Formula, Symmetry, Theory, Result
Ag5Zn2F12, C2/m, DFT-r2SCAN, elastic modulus c44 10.4 GPa; elastic modulus c55 11.0 GPa; elastic modulus c66 0.8 GPa; elastic modulus c15 3.8 GPa; elastic modulus c25 -2.8 GPa; elastic modulus c35 -0.5 GPa
RbNaV2O6, C2/c, DFT-r2SCAN, 4p orbital population per Rb atom (occupied states) 6.0; centre of gravity of the occupied Rb 4p states with respect to the top of the valence band -7.91 eV; 3d orbital population per V atom (occupied states) 3.0; centre of gravity of the occupied V 3d states with respect to the top of the valence band -2.70 eV; 2p orbital population per O atom (occupied states) 4.8; centre of gravity of the occupied O 2p states with respect to the top of the valence band -1.70 eV
Heusler ScCu2Ga, Fm-3m, DFT-r2SCAN, bare Drude plasma energy 5.08 eV; lowest plasmon frequency 14.47 eV; quasi-static Q_LSPR (−ε_1/ε_2) at 633 nm 0.01; solar absorptance at zero transmittance 47 %; visible light transmittance of a 10 nm film 29 %; avg. Im ε_inter for λ from 800 to 2500 nm 17
La2OSe2, Cmc21, r2SCAN+rVV10, distance to the convex hull 47 meV per atom; cohesion energy 6.19 eV/atom; density ρ 6.00 g/cc
Lu3GaSe2, Immm, DFT-r2SCAN, imaginary part of the interband dielectric function at 0.5 eV 19; imaginary part of the interband dielectric function at 0.75 eV 21; imaginary part of the interband dielectric function at 1 eV 20; imaginary part of the interband dielectric function at 1.25 eV 16; imaginary part of the interband dielectric function at 1.5 eV 13; imaginary part of the interband dielectric function at 2 eV 10
La5BiAs4, I4/mmm, r2SCAN+rVV10, B_0 66 GPa
Mn3NbO8, Cc, r2SCAN+U, average QTAIM charge of Mn 1.95 e; average QTAIM charge of Nb 2.86 e; average QTAIM charge of O -1.09 e
SbSe, P-3m1, r2SCAN+rVV10, shear modulus G 20.7 GPa; Young's modulus of elasticity 51.7 GPa; Poisson ratio 0.25; density ρ 5.94 g/cc; incompressibility K 29.1 GPa; A^U 2.3